{"formula": "the reaction CO2* → CO* + O* on Ru(0001) precovered with 9.8 CO per nm²", "case": "1.02 nm² cell", "xc": "r²SCAN+rVV10//rev-vdW-DF2", "remark": "the same calculation in rev-vdW-DF2 missed its lab check on clean surfaces' barriers; the barrier may be too high, as the path starts above the reactants' lowest state", "activation barrier from the adsorbed reactant [eV]": 0.81, "reverse activation barrier from the separately adsorbed products [eV]": 1.41}